formula & functional & remark & result \\
\hline
amorphous Zn56Si30W14 oxide & r2SCAN+rVV10 & a learned potential made the glass & density 4.776 g/cm³; Young's modulus 69.6 GPa; mean coordination of the cations 4.36; mean bond length 1.866 Å; formation energy -2.21 eV/atom \\
amorphous Ge5Te55Se40 & r2SCAN+rVV10 & a learned potential made the glass & density 5.211 g/cm³; Young's modulus 17.7 GPa; mean coordination 2.27; mean bond length 2.635 Å; formation energy 0.0598 eV/atom \\
amorphous hafnium tungsten oxide (Hf0.83W0.17O2.17) & r2SCAN with HSE06's shift & a learned potential made the glass & computed Tauc gap 4.23 eV; refractive index at 633 nm 2.054 \\
a-Sb-S-Ge-Sn (30 at.% S, 20 at.% Ge and 15 at.% Sn, balance Sb) & r2SCAN+rVV10 & a learned potential made the glass & density 5.121 g/cm³; Young's modulus 35.9 GPa; mean coordination 3.10; mean bond length 2.660 Å; formation energy -0.0949 eV/atom \\
a-Ge3Te2S5 & r2SCAN with HSE06's shift & a learned potential made the glass; this method failed a lab check: Tauc gap, between like materials & computed Tauc gap 1.32 eV \\
amorphous silicon lanthanum oxide (La/(Si+La) = 0.25) & r2SCAN+rVV10 & a learned potential made the glass & density 3.470 g/cm³; Young's modulus 66.9 GPa; mean coordination of the cations 4.67; mean bond length 1.943 Å; formation energy -3.18 eV/atom \\
a-Se-Te-Ge (35 at.% Te and 25 at.% Ge, balance Se) & r2SCAN+rVV10 & a learned potential made the glass & density 4.785 g/cm³; Young's modulus 17.4 GPa; mean coordination 2.52; mean bond length 2.509 Å; formation energy -0.0802 eV/atom \\
amorphous Bi56Pb44 oxide & r2SCAN+rVV10 & a learned potential made the glass & density 8.029 g/cm³; Young's modulus 29.3 GPa; mean coordination of the cations 4.40; mean bond length 2.277 Å; formation energy -1.22 eV/atom \\